Calculations on Cd₅PbS₆ (R3) (using the PbCd₅Se₆ cell parameters) with r2SCAN (remark: without LO-TO splitting) yield a top zone-centre optical mode of 255 1/cm.
Calculations on IrCuAl2 (P4/mmm) with LDA (remark: without LO-TO splitting) yield a top zone-centre optical mode of 406 1/cm.
With r2SCAN, we obtain for ordered Ga₀.₅Al₀.₅As₀.₇₅Sb₀.₂₅ (Cmm2) (uniaxial strain ε = +1% along [010]) (remark: without LO-TO splitting) a top zone-centre optical mode of 361 1/cm.
Calculations on IrCo₃Sc₂ (R3̄m) with r2SCAN (remark: without LO-TO splitting) yield a top zone-centre optical mode of 306 1/cm.
With PBEsol, we obtain for AgCaGe (P6₃/mmc) (remark: without LO-TO splitting) a top zone-centre optical mode of 219 1/cm.
Calculations on TiZrHfS₆ (P312) (using the HfZrTiSe₆ cell parameters) with optB88-vdW (remark: without LO-TO splitting) yield a top zone-centre optical mode of 307 1/cm.
With SevenNet-0 (machine-learned potential), we obtain for NiCoGe₂Si₂ (R3̄m) (remark: without LO-TO splitting) a top zone-centre optical mode of 326 1/cm.
With PBEsol, we obtain for Al₂GaLuS₆ (R3m) (remark: without LO-TO splitting) a top zone-centre optical mode of 526 1/cm.